First-principles data

FeGe3 in P-1, neutral Ge vacancy (site 2 of 3), 32-atom cell | r2SCAN meta-GGA (remark: doubtful) | mean outward shift of the defect site's first shell of neighbours 0.140 Å | largest shift of a host atom 0.321 Å
FePd7 in I4/mmm, neutral Pd vacancy (next to 2 Fe and 10 Pd), 32-atom cell | DFT (PBEsol) | mean outward shift of the defect site's first shell of neighbours -0.046 Å | largest shift of a host atom 0.107 Å
Mo3Ni in Pm-3n, neutral Mo vacancy, 32-atom cell | r2SCAN meta-GGA | mean outward shift of the defect site's first shell of neighbours -0.046 Å | largest shift of a host atom 0.143 Å
alpha-Gd2NCl3, neutral Cl vacancy (8-fold site), 24-atom cell | DFT (PBEsol) | mean outward shift of the defect site's first shell of neighbours 0.021 Å | largest shift of a host atom 0.053 Å
Ge5Si7C4 in P1, neutral Si vacancy (site 1 of 7), 32-atom cell | r2SCAN meta-GGA (remark: doubtful: a label or description may not fit the structure that was computed) | mean outward shift of the defect site's first shell of neighbours -0.508 Å
RaIn2P2 in P63/mmc, neutral Ra vacancy, 30-atom cell | r2SCAN meta-GGA | mean outward shift of the defect site's first shell of neighbours 0.056 Å | largest shift of a host atom 0.076 Å
Zr3TiAs4 in P3m1, neutral Zr vacancy (site 2 of 3), 32-atom cell | r2SCAN meta-GGA | mean outward shift of the defect site's first shell of neighbours -0.062 Å | largest shift of a host atom 0.109 Å
Y2Pt4Al3Ge in P-4m2, neutral Y vacancy, 30-atom cell | r2SCAN meta-GGA | mean outward shift of the defect site's first shell of neighbours -0.012 Å | largest shift of a host atom 0.087 Å
PtPdTe2Se2 in Pc, neutral Pt vacancy, 24-atom cell | r2SCAN meta-GGA | mean outward shift of the defect site's first shell of neighbours 0.050 Å | largest shift of a host atom 0.177 Å
Nb4AsP3 in Pc, neutral P vacancy (site 2 of 3), 32-atom cell | r2SCAN meta-GGA | mean outward shift of the defect site's first shell of neighbours 0.034 Å | largest shift of a host atom 0.058 Å
In5GaP6 in Cm, neutral P vacancy (site 3 of 6), 36-atom cell | r2SCAN meta-GGA | mean outward shift of the defect site's first shell of neighbours -0.146 Å | largest shift of a host atom 0.570 Å
BaAu4In6 in P-6m2, neutral Au antisite on the In site (11-fold site), 33-atom cell | r2SCAN meta-GGA | mean outward shift of the defect site's first shell of neighbours -0.039 Å | largest shift of a host atom 0.132 Å
Al4P3As in Pmm2, neutral Al vacancy (next to 4 P), 32-atom cell | HSE06 hybrid DFT | mean outward shift of the defect site's first shell of neighbours 0.043 Å | largest shift of a host atom 0.084 Å
LaPdNi4 in Cmmm, neutral Ni vacancy (11-fold site), 36-atom cell | r2SCAN meta-GGA | mean outward shift of the defect site's first shell of neighbours -0.021 Å | largest shift of a host atom 0.168 Å
Ru5CoAl6 in P4/mmm, neutral Ru vacancy (site 1 of 3), 24-atom cell | r2SCAN meta-GGA | mean outward shift of the defect site's first shell of neighbours -0.014 Å | largest shift of a host atom 0.027 Å
Zn7SSe6 in Imm2, neutral Zn vacancy (site 4 of 4), 28-atom cell | r2SCAN meta-GGA | mean outward shift of the defect site's first shell of neighbours -0.108 Å | largest shift of a host atom 0.170 Å